Calculated properties

With rev-vdW-DF2 with spin-orbit coupling, we obtain for a 4-layer stack of InSe in AbbA BccB AbbA BaaB stacking (sites lettered from the bottom, anions in capitals) (remark: not checked against measurements) a share of the conduction band minimum on layer 1 from the bottom of 24 %, a share of the conduction band minimum on layer 2 from the bottom of 28 %, a share of the conduction band minimum on layer 3 from the bottom of 26 % and a share of the conduction band minimum on layer 4 from the bottom of 22 %.
Calculations on MoS$_2$ (4 layers, stacking order AbA BcB CaC AcA) (site order: bottom to top, uppercase = anion) with r2SCAN+rVV10 (remark: not checked against measurements) yield a share of the conduction band minimum on layer 1 from the bottom of 100 %, a share of the conduction band minimum on layer 2 from the bottom of 0.00 %, a share of the conduction band minimum on layer 3 from the bottom of 0.00 % and a share of the conduction band minimum on layer 4 from the bottom of 0.00 %.
With r2SCAN+rVV10, we obtain for a 4-layer stack of H-MoTe2 in AbA BcB CaC AcA stacking (site order: bottom to top, uppercase = anion) (remark: not checked against measurements) a share of the conduction band minimum on layer 1 from the bottom of 26 %, a share of the conduction band minimum on layer 2 from the bottom of 39 %, a share of the conduction band minimum on layer 3 from the bottom of 25 % and a share of the conduction band minimum on layer 4 from the bottom of 10 %.
Calculations on a 4-layer stack of BN in Ab Bc Cb Ba stacking (sites lettered from the bottom, anions in capitals) with rev-vdW-DF2 with spin-orbit coupling (remark: not checked against measurements) yield a share of the conduction band minimum on layer 1 from the bottom of 9 %, a share of the conduction band minimum on layer 2 from the bottom of 33 %, a share of the conduction band minimum on layer 3 from the bottom of 41 % and a share of the conduction band minimum on layer 4 from the bottom of 17 %.
Calculations on multilayer MoSe$_2$ with 4 layers in an AbA–CaC–BcB–CbC arrangement (site order: bottom to top, uppercase = anion) with r2SCAN+rVV10 (remark: not checked against measurements) yield a share of the conduction band minimum on layer 1 from the bottom of 6 %, a share of the conduction band minimum on layer 2 from the bottom of 24 %, a share of the conduction band minimum on layer 3 from the bottom of 46 % and a share of the conduction band minimum on layer 4 from the bottom of 24 %.
Calculations on a 4-layer WSe$_2$ slab in the AbA CaC AcA CaC stacking configuration (site order: bottom to top, uppercase = anion) with HSE06 on r2SCAN+rVV10 geometries (remark: not checked against measurements) yield a share of the conduction band minimum on layer 1 from the bottom of 8 %, a share of the conduction band minimum on layer 2 from the bottom of 33 %, a share of the conduction band minimum on layer 3 from the bottom of 41 % and a share of the conduction band minimum on layer 4 from the bottom of 18 %.